Simulation summary

Rb4HfO4 [P-421c] was studied in r²SCAN, where its density equals 4.86 g/cm3, its formation energy with respect to competing phases equals 34 meV atom⁻¹ and its E_coh equals 4.49 eV atom⁻¹.
Pd₂ZrIn [Fm3̄m] was studied in r²SCAN, where its density equals 9.76 g/cm3, its formation energy with respect to competing phases equals -28 meV atom⁻¹, its E_coh equals 4.82 eV atom⁻¹ and its N(EF) equals 0.65 per eV per atom.
Li₃TcO₅ [Pc] was studied in HSE06, where its calculated smallest valence-to-conduction band separation at the same k-point equals 3.23 eV.
PbBrCl3 [R3m] (no spin) was studied in rev-vdW-DF2, where its density equals 3.37 g/cm3.
SrCu₂O₂ [I4₁/amd] was studied in r²SCAN, where its formation enthalpy equals -1.5 eV atom⁻¹.
Within our DFT code (PBEsol), SiC: 4H-SiC with 2 Cl and 1 H added, in charge state +2, structure 14fd42 is found to have an E − E_initial of 0.16 eV.
Within r²SCAN+rVV10, Cs3Sb2Cl9 [R3m] is found to have a formation enthalpy of -1.7 eV atom⁻¹.
Within RPBE, the (001) surface of Sr3NiCu2 [C2/m] is found to have a RPBE activation energy for NH₃ dissociation from the gas phase of 0.82 eV, a ΔE‡(NH₃* dissociation, RPBE) of 1.26 eV, a NH₃ dissociation TS energy (RPBE) of 0.82 eV, a RPBE E_ads(NH₃, molecular) of -0.44 eV and a RPBE energy of NH₃ fragments coadsorbed on neighboring sites of -0.96 eV.
Within r²SCAN, Na₃ZnGaO₄ [Pc] is found to have a total magnetic moment per atom of 0.0 μ_B/atom.
Within PBE, the (0001) surface plane of Pa₃O₄N₂Br [R3̄m] is found to have an IP of 6.9 eV.
Within HSE06 with charge correction, and PBE+U band edges corrected to HSE06, the Ba–S center in Al₆Ga₃₀N₃₆ is found to have a defect level above the VBM of 1.245 eV and an EPL of 1.75 eV.
The (100) surface of ThTe [Pm-3m] was studied in r²SCAN+rVV10, where its specific surface energy equals 1.2 J/m^2.
HoRh₂Ge₂ [I4/mmm] was studied in r²SCAN (remark: 4f moments left out), where its total magnetic moment per atom equals 0.0 μ_B/atom.
Within B3LYP-D3(BJ), SiH2(NMe2)2, 100 °C is found to have a transition-state energy on oxide of 0.18 eV and a reaction energy ΔE on oxide of -0.69 eV.
SnSe with Na impurities at 10^20.42 cm⁻³, grown at 450 °C under conditions corresponding to 1 on a scale from anion-poor (0) to anion-rich (1) was studied in our DFT code (r²SCAN), where its log₁₀ of the hole density in cm⁻³ equals 20.42, its acceptor ionization energy equals 0.00104 eV, its log₁₀ of the concentration of compensating charges in cm⁻³ equals 16.17 and its dopant chemical potential relative to saturation equals 0.0592 eV.
Within our DFT code (PBEsol), Al2O3: α-Al2O3 with 1 Hf added, and 1 Al and 2 O removed, in charge state +1, structure 9f7ed9 is found to have an E − E_initial of 0.18 eV.
Rb6PtTe [Amm2] was studied in rev-vdW-DF2, where its volume equals 53 A^3/atom.
Within r²SCAN, the (001) surface of CaThGe3 [Immm] is found to have a specific surface energy of 0.5 J/m^2.
Within r²SCAN, the (112̄0) surface plane of BaNi₁₂Be₆ [R3̄m] (spin polarization neglected) is found to have a specific surface energy of 1.9 J/m^2.
Within PBEsol, Si₅Ge₃ on −1.2%-strained Ge₃Sn is found to have a magnitude of the barrier strain of 5.36 %.
Within r²SCAN, CdSO₄ [P6₂22] is found to have a density of 4.10 g/cm3 and an E_coh of 4.07 eV atom⁻¹. Experimentally, CdSO4 (orthorhombic, Pmn21) has a density of 4.69 g/cm³ (298 K).
Within r²SCAN+rVV10, Cs3InI4 [R3m] is found to have a formation enthalpy of -1.5 eV atom⁻¹.
the Al₄AsSb₃-on-GaIn₃As₄ stack (GaIn₃As₄ strain +1%, cation-first sequence) was studied in HSE06 with PBE spin-orbit shift and PBE potential alignment (remark: positive if it keeps its carrier in the second material), where its ΔEv equals -0.0682 eV and its CBM offset equals 0.950 eV.
Zr₃Cu₄Si₄ [Immm] was studied in PBEsol, where its volume equals 15 A^3/atom.
Within our DFT code (PBE-D3), GeMe(OMe)2(NHMe), 200 °C is found to have a transition-state energy on oxide of -0.14 eV, a reaction energy ΔE on oxide of -0.42 eV, a log10 of the selectivity toward oxide of 6.08 and a log₁₀ of the saturation dose for coating the hole, in Pa·s of 1.78.
SmRh2 [Fd-3m] was studied in r²SCAN, where its density equals 10.96 g/cm3, its formation energy with respect to competing phases equals -104 meV atom⁻¹ and its N(EF) equals 0.45 per eV per atom.
matlockite-type PbIF was studied in r²SCAN, where its highest hole effective mass in any crystal direction equals 0.90 m_0, its VB1–VB2 splitting at the VBM equals 0.70 eV, its smallest vertical gap to the next band up among states near the conduction band edge equals 1.62 eV and its minimum splitting between the top two valence bands near the VBM equals 0.44 eV.
Within r²SCAN, Ba2PdSb [Fm-3m] is found to have a formation enthalpy of -0.8 eV atom⁻¹.
RaHfS3 [Pm-3m] was studied in r²SCAN+rVV10, where its volume equals 25 A^3/atom.
AlSb doped to 10^17.6 cm⁻³ with zinc, grown at 400 °C in 10^−1 bar of hydrogen with the anion chemical potential a fraction 0.27 of the way from the anion-poor to the anion-rich limit, and subsequently annealed at 400 °C was studied in VASP (PBEsol with hybrid band edges), where its log₁₀ of the hole density in cm⁻³ equals 17.52, its log₁₀ of the concentration of compensating charges in cm⁻³ equals 12.35 and its dopant chemical potential relative to saturation equals -0.215 eV.
Eu₂Ir₂Br [P6̄m2] was studied in r²SCAN, where its volume equals 27 A^3/atom.
Within our DFT code (PBEsol), ZrO2: monoclinic ZrO2 with 2 Cl and 1 F added, and 2 O removed, in charge state +1, structure e663b3 is found to have an E − E_initial of 0.32 eV.